{"compound": "AlInGa4Te3S3", "space_group": "Cm", "method": "r2SCAN+D3(BJ)", "excess enthalpy over a mechanical mixture of Cm In2Ga4Te3S3 and Cm Al2Ga4Te3S3 [meV atom⁻¹]": -14.58}